First-principles data

Task: estimate the HSE06@PBE result for a sheet of BiSbTe3.
Answer: theoretical energy gap 1.13 eV